compound & space group & method & volume [Å³ per atom] \\
\hline
ScCuSe2 & R-3m & DFT (PBEsol) & 24.3 \\